Simulation summary

formula; space group; method; elastic Debye temperature [K]
Ir-Cu-Zn-Al compound IrCuZnAl; I-4m2, tetragonal; HSE06; 273.8
BeCdSi2As4; I-4, tetragonal; r2SCAN; 375.8
ReIr5; Cmmm; PBEsol; 449.2
Ti3Ir2AuGa2Al; Amm2, orthorhombic; PBEsol; 380.2
Ru2GaP (ruthenium gallium phosphide); P4/mmm, tetragonal; PBEsol; 451.9
Zn2GaPN4; I-4, tetragonal; PBEsol; 649.6
GeSSe; I2_12_12_1, orthorhombic; r2SCAN; 217.4
Al2AsSb; Pmm2; PET-OMAD-S (machine-learned potential); 309.6